DFT results

Within transition-state theory on rev-vdW-DF2//r2SCAN+rVV10 (no better than guessing on published processes), the initial uptake of MoCl5 after the inhibitor (dimethylamino)trimethylsilane (100 Pa; a full layer wherever it stays) on bare Pt(111) vs. a-SiO2 (4.1 OH/nm²) (P_prec = 10 Pa) (remark: this method missed its lab check on sticking probabilities; first steps on ideal surfaces, not a film's selectivity; one patch of a glass that a learned potential made; the limits are for a further step that takes 1 s or no time; the slab has a lower form; this approach missed its lab check on selectivity; uptake on Pt(111) is rough) is found to have a lower limit of log10 of the uptake rate on Pt(111) over that on SiO2 (250 °C) of 13.8 and a upper limit of log10 of the uptake rate on Pt(111) over that on SiO2 (250 °C) of 17.3.